Crystal  Method  Remark  Result
Re on Mo's site in free-standing monolayer MoS2 (2H) under 2% biaxial compression  HSE06  a hybrid suits the metal reservoir poorly; a lower bound, as the guest's own compounds aren't counted; not checked against measurements  formation energy E_f of the neutral defect in the Mo-rich limit, relative to hcp Re 1.95 eV; formation energy E_f of the neutral defect in the S-rich limit, relative to hcp Re -0.93 eV
substrate-free 1L 2H-WSe₂ with one Ti adatom  rev-vdW-DF2  the same atoms are lower as another defect; not checked against measurements  neutral formation energy referenced to hcp Ti 3.59 eV
substitutional vanadium at the Hf site in free-standing monolayer 1T-HfSe₂  rev-vdW-DF2  depends on the cell's size; a lower bound, as the guest's own compounds aren't counted; not checked against measurements  ΔEf, neutral charge state, Hf-rich, V supplied by bcc V 2.60 eV; ΔEf, neutral charge state, Se-rich, V supplied by bcc V -1.22 eV
Sc substituting for W in free-standing monolayer 2H-WS₂  rev-vdW-DF2  not checked against measurements  E_form (neutral, hcp Sc and bcc W references) 0.19 eV
Sb on Mo's site in free-standing monolayer 2H-MoTe2  rev-vdW-DF2  a lower bound, as the guest's own compounds aren't counted; not checked against measurements  zero-charge defect formation energy, molybdenum-rich growth conditions, solid Sb as reference phase 3.38 eV; zero-charge defect formation energy, tellurium-rich growth conditions, solid Sb as reference phase 2.85 eV
Ti substituting for Mo in free-standing monolayer 2H-MoSe₂  rev-vdW-DF2  not checked against measurements  E_form (neutral, hcp Ti and bcc Mo references) -0.23 eV
O_Se in free-standing monolayer 1T-PtSe₂  r²SCAN+rVV10  a lower bound, as the guest's own compounds aren't counted; not checked against measurements  E^f(q = 0) at the Pt-rich limit, O chemical potential set by gaseous O₂ -0.19 eV; E^f(q = 0) at the Se-rich limit, O chemical potential set by gaseous O₂ 0.34 eV
Cl adsorbed on free-standing monolayer 1T-HfS₂  HSE06  not checked against measurements  formation energy for charge state q = 0, with Cl₂ gas as the source 0.82 eV
S_Se in free-standing monolayer 1T-SnSe₂  HSE06  not checked against measurements  formation energy when neutral (from α-S and solid Se) -0.05 eV
In-for-Ga substitution in a freestanding monolayer of GaS  rev-vdW-DF2  a lower bound, as the guest's own compounds aren't counted; not checked against measurements  zero-charge defect formation energy, gallium-rich growth conditions, solid In as reference phase 0.40 eV; zero-charge defect formation energy, sulfur-rich growth conditions, solid In as reference phase -0.88 eV
Sn-for-Ga substitution in a freestanding monolayer of GaSe  HSE06  a lower bound, as the guest's own compounds aren't counted; not checked against measurements  neutral defect formation energy under Ga-rich conditions, with μ_Sn referenced to α-Sn 1.89 eV; neutral defect formation energy under Se-rich conditions, with μ_Sn referenced to α-Sn 0.47 eV
N on As's site in free-standing monolayer arsenene (buckled honeycomb)  HSE06  not checked against measurements  ΔHf(q = 0) vs N₂ gas and solid As 2.03 eV; formation energy when neutral (with As from the monolayer itself and the rest from the elements) 2.01 eV
Sb on Sn's site beside a vacancy of S in free-standing monolayer 1T-SnS2  HSE06  a lower bound, as the guest's own compounds aren't counted; not checked against measurements  zero-charge defect formation energy, tin-rich growth conditions, solid Sb as reference phase 1.70 eV; zero-charge defect formation energy, sulfur-rich growth conditions, solid Sb as reference phase 1.02 eV
Bi adsorbed on free-standing monolayer 1T-ZrS₂  r²SCAN+rVV10  not checked against measurements  ΔHf (neutral, Δμ_Bi = 0, bulk Bi reference) 1.87 eV
C-for-Se substitution in suspended single-layer SnSe with puckered (phosphorene-like) structure  HSE06  not checked against measurements  formation energy when neutral (from graphite and solid Se) 4.68 eV